First-principles data

## YBC (Cmcm)
a learned potential, on slabs that it relaxed and DFT didn't results
mean surface energy of the equilibrium shape, from slabs that a learned potential relaxed and DFT didn't: 1.22 J/m²
share of the equilibrium shape on its main form of face, from slabs that a learned potential relaxed and DFT didn't: 85 %
flatness of the equilibrium shape, from slabs that a learned potential relaxed and DFT didn't: 1.08
elongation of the equilibrium shape, from slabs that a learned potential relaxed and DFT didn't: 1.63
sphericity of the equilibrium shape, from slabs that a learned potential relaxed and DFT didn't: 0.83

## low-temperature Ir2LaSi2
r2SCAN+rVV10 results
magnetic moment: 0.00 μB/atom

## Ti5W2O16 (titanium tungsten oxide) (C2/m)
HSE06 results
theoretical band gap: 0.00 eV

## Be4SeS3 (Pmn21)
r2SCAN results
magnetic moment: 0.00 μB/atom

## BaCa2Te3 (barium calcium telluride) (P-3m1)
r2SCAN+rVV10 results
volume: 35.5 Å³/atom

## Y2AuAlO5 (P-6m2)
r2SCAN results
density-of-states mass of the electrons: 0.51 mₑ
density-of-states mass of the holes: 7.79 mₑ
electrons' least distance to the next band, among the states near their edge: 1.03 eV
electron mass in the lightest direction: 0.50 mₑ
electron mass in the heaviest direction: 0.54 mₑ
distance from the electrons' edge to the other spin's: 0.00 eV

## CaB4O7 (Pnma)
DD-r2SCANH results
excess of the least direct gap over the band gap by DD-r2SCANH: 0.28 eV

## SnSe2 (tin selenide) (Fd-3m)
r2SCAN+rVV10 results
formation energy: -0.43 eV/atom
experiment: SnSe2 (P-3m1): formation enthalpy = -124.7 kJ/mol (298 K)

## intermetallic La8Rh7 (P-3m1)
r2SCAN results
shear modulus: 23 GPa
Young's modulus: 63 GPa

## intermetallic NiAg71Al8 (Pm)
r2SCAN results
formation energy: 0.00 eV/atom

## stannite HgCu2SiTe4(001)
r2SCAN results
remark: may be polar
surface energy: 0.78 J/m2

## Ti2TaAu2B4 (titanium tantalum gold boride) (P-3m1)
r2SCAN results
shear modulus: 101 GPa
Young's modulus: 259 GPa

## BiAs (bismuth arsenide) (R3), (0001)-oriented surface
the study of adsorption in BEEF-vdW (on RPBE's structures) results
spread of the adsorption energy of H2O over BEEF-vdW's ensemble: 0.15 eV

## Ti3GeO8 (C222)
r2SCAN results
magnetic moment: 0.00 μB/atom

## Pt2AuCrO6 (platinum gold chromium oxide) (C2/m)
r2SCAN+U results
volume: 14.7 Å³/atom

## RhIr2 (Immm)
r2SCAN results
density: 19.24 g/cm³
energy above competing phases: -5 meV/atom
cohesive energy: 6.59 eV/atom
states at Fermi level: 0.92 per eV per atom

## Be4ThN4 (beryllium thorium nitride) (I4/mcm)
SCAN results
density: 6.42 g/cm³

## intermetallic HfTiRuIr (Cmcm)
OFR2 results
density: 13.50 g/cm³
states at Fermi level: 0.51 per eV per atom

## Ni2Ga2Sb (nickel gallium antimonide) (P3m1)
r2SCAN results
formation energy: -0.19 eV/atom

## Y3Sc7O14 (yttrium scandium oxide) (Cm)
PBEsol results
formation energy: -3.54 eV/atom

## ZnHf2SbAs2 (P-4m2)
LDA results
shear modulus: 56 GPa
Young's modulus: 146 GPa

## HfTaMo2C4 (hafnium tantalum molybdenum carbide) (Pnnm)
r2SCAN results
volume: 10.9 Å³/atom

## NiAlO2 (R-3m)
LDA results
bulk modulus: 213 GPa

## AgTaS3 (silver tantalum sulfide) (Cmcm)
r2SCAN+rVV10 results
shear modulus: 40 GPa
Young's modulus: 106 GPa

## Bi2Mg8Te5 (bismuth magnesium telluride) (I-4m2)
DD-RSH-CAM with spin-orbit coupling results
theoretical excess of the least direct gap over the band gap by DD-RSH-CAM: 0.00 eV

## Mg4TiO5 (C2/m)
r2SCAN+U results
magnetic moment: 0.00 μB/atom

## Cu2RuBr5 (copper ruthenium bromide) (Cm)
revTPSS results
remark: the magnetic order is undecided
largest atomic moment: 0.38 μB
magnetisation: 0.04 T
size of the spin polarisation at Fermi level: 48 %
lead of parallel spins over the best other order: 0.0 meV per magnetic atom

## PbSn9O20 (lead tin oxide) (P2/c)
r2SCAN+rVV10 results
density: 7.40 g/cm³
energy above competing phases: 14 meV/atom
cohesive energy: 4.89 eV/atom

## ZrVSi (I4/mmm)
r2SCAN results
largest atomic moment: 0.86 μB
magnetisation: 0.00 T
size of the spin polarisation at Fermi level: 0.00 %
lead of parallel spins over the best other order: -11.4 meV per magnetic atom

## intermetallic Ti3Mo2Tc2(105) (I4/mmm)
r2SCAN results
work function: 4.16 eV

## intermetallic Ta6NiPd (Pm-3)
r2SCAN results
density: 15.50 g/cm³
energy above competing phases: 81 meV/atom
cohesive energy: 7.18 eV/atom
states at Fermi level: 0.79 per eV per atom

## ZnCN2(110) (I-42d)
r2SCAN results
surface energy: 0.58 J/m2